{"formula": "Sn3S5", "sg": "Cc", "xc": "r2SCAN+rVV10", "net magnetic moment μ [Bohr magnetons per atom]": 0.00}
{"formula": "rhombohedral Fe4GeO8", "sg": "R3m, No. 160", "xc": "DFT-HSE06", "calculated bandgap energy [eV]": 2.10}
{"formula": "Y2Zn2Se5", "sg": "P42/nmc", "xc": "r2SCAN+rVV10", "net magnetic moment μ [Bohr magnetons per atom]": 0.00}
{"formula": "SrCaSc2O5", "sg": "P21/m", "xc": "DFT-r2SCAN", "atomic volume [Å³/atom]": 12.8}
{"formula": "Mg3VN2Se2", "sg": "Pca21", "xc": "r2SCAN+rVV10", "atomic volume [Å³/atom]": 16.2}
{"formula": "cubic ordered GaAs0.75P0.25", "sg": "P-43m, No. 215", "xc": "derived from r2SCAN and from the RPA on formation and cohesion (on r2SCAN's orbitals)", "RPA–DFT formation energy discrepancy [eV/atom]": 0.02}
{"formula": "triclinic CdMn2WO6", "sg": "P-1, No. 2", "xc": "r2SCAN+U+rVV10", "formation enthalpy [eV/atom]": -1.98}
{"formula": "monoclinic LiLa4ScTiO10", "sg": "P2_1, No. 4", "xc": "DFT-HSE06", "calculated minimum direct band gap [eV]": 5.11, "calculated E_gap with SO coupling [eV]": 5.07}
{"formula": "monoclinic SnWO5", "sg": "P2_1/c, No. 14", "xc": "r2SCAN+rVV10", "calculated minimum direct band gap [eV]": 2.21}
{"formula": "Zr4C3", "sg": "I4132", "xc": "DFT-r2SCAN", "ρ_calc [g/cm3]": 6.33, "decomposition energy (negative if stable) [meV atom⁻¹]": 1, "cohesion energy [eV/atom]": 7.45, "density of states at the Fermi energy [per eV per atom]": 0.30}
{"formula": "MgFeCuAs2", "sg": "P3m1", "xc": "DFT-r2SCAN", "calculated bandgap energy [eV]": 0.00}
{"formula": "rhombohedral ordered In0.5Ga0.5O", "sg": "R-3m, No. 166", "xc": "DFT-r2SCAN", "atomic volume [Å³/atom]": 12.5}